hafnium(IV) oxide (HfO$_2$) (No. 29) / GGA-PBEsol / a-axis length: 5.228 Å / unit-cell edge length b: 5.017 Å / lattice constant c: 5.042 Å
Al$_2$PAs (No. 160), lead replacing aluminum (next to 3 As and 1 P), -1% biaxial strain in the (0001) plane (cubic {111}), 1 in 14 substituted / GGA-PBEsol / a-axis length: 3.902 Å / lattice constant c: 19.77 Å / mean distance between the dopant and its 4 nearest neighbours: 2.691 Å / volumetric strain based on volume per atom: 1.758 %
InGaSeTe (No. 156), neutral selenium-on-tellurium antisite defect (next to 3 Ga), 32-atom host supercell, chemical potentials taken from the elemental phases / PBE+D4 (remark: doubtful: it includes the strain energy of another functional's geometry) / defect formation enthalpy ΔH$_f$: -0.41 eV
HfTiS4 (Pc) / r²SCAN (remark: doubtful: it includes the strain energy of another functional's geometry) / formation energy from the elements: -1.54 eV atom⁻¹